DFT results

Compound  Symmetry  System  lab value  Functional  Result
TiV2Co6Sn3  No. 71  at 16 GPa  -  GGA-PBEsol  magnetic moment per atom 0.6 μB/atom
Cs2Rb2BeP2  R-3m  -  -  r²SCAN+D4  formation energy per atom -0.5 eV per atom
moganite (silicon(IV) oxide)  -  biaxially strained by +1% in the (010) plane  unstrained SiO2 (phase not stated): band gap = 9.0 eV (300 K)  HISS  calculated band gap 8.8 eV
ZrRuIrAl  No. 216  -  -  HSE  crystallographic density Dx 11.15 g/cm^3; mean NN distance 2.710 Å; length of lattice vector a 6.259 Å; mean bond length between the Zr site and its 8 nearest neighbours 2.710 Å
ZrV2S4Se2  No. 164  -2.25% biaxial strain parallel to (0001), zero out-of-plane strain  -  rVV10  lowest Γ-point phonon frequency excluding acoustic modes (imaginary reported as negative) 30.44 cm⁻¹
InSb (indium monoantimonide)  -  -  thermal conductivity = 17 W/(m K) (zincblende, 298 K)  GGA-PBEsol  lattice thermal conductivity at 300 K, averaged over x, y and z 14.00 W/(m·K); mean phonon thermal conductivity κph at 300 K, excluding phonon-isotope scattering 14.09 W/(m·K)
MgRuRhSi  No. 216  -  -  SevenNet-0 (machine-learned potential)  lowest Γ-point phonon frequency excluding acoustic modes (imaginary reported as negative) 100.3 cm⁻¹
HfAu4Ga  No. 65  -  -  r²SCAN  DOS within ~0.2 eV of EF 0.235 states/eV per atom; Drude ħω_p (rms average over x, y and z) 4.511 eV; direction-averaged ρλ 20.78 10⁻¹⁶ Ω m²
RhPtGe  No. 216  -  -  HSE  DOS within ~0.2 eV of EF 0.289 states/eV per atom; ⟨vF⟩ 10.06 10⁵ m/s; shear modulus (VRH average) 71.43 GPa; Hill-averaged Young's modulus 192.5 GPa; C11 356.3 GPa; C12 138.0 GPa
Li2CdIn  No. 216  at the lattice parameters of Li2IrIn  -  rSCAN  DOS within ~0.2 eV of EF 0.206 states/eV per atom; ⟨vF⟩ 12.53 10⁵ m/s
SrMgAl4  No. 191  ε_[11-20] = +1%, uniaxial  -  mBEEF  DOS within ~0.2 eV of EF 0.403 states/eV per atom
RbBr3 (rubidium tribromide)  No. 2  -  -  HSE  mean atomic volume 45 Å³ per atom